Simulation summary

Within DFT-r2SCAN, interstitial H at the coincidence interface of tetragonal MoSi2(110) with O-terminated α-quartz SiO2(0001) (most energetically favourable site, 1 impurity atom per 1.59 nm², cell matching 9:7, misorientation 19°, strain on SiO$_2$ 4.4%/4%) (remark: an idealized interface, with no sites tried inside the SiO2; the partner has distorted) is found to have a nearest Mo neighbor distance of the H solute of 1.85 Å, a nearest O neighbor distance of the H solute of 2.53 Å, a QTAIM charge of the H solute of -0.38 e and a Voronoi atomic volume of segregated H of 17.0 Å3.